Computed values

an adatom of Ga on free-standing monolayer 2H-WSe2 by hybrid DFT (HSE06) (remark: such sites, shapes and spins missed their lab check) -> elevation of the gallium atom above the sheet's outer plane of atoms with charge 0 2.24 Å, Bader partial charge on the Ga atom, cell charge 0 0.42 e, d_min(Ga–Se) in charge state -1 2.69 Å, elevation of the gallium atom above the sheet's outer plane of atoms with charge -1 1.98 Å, Bader partial charge on the Ga atom, cell charge -1 0.53 e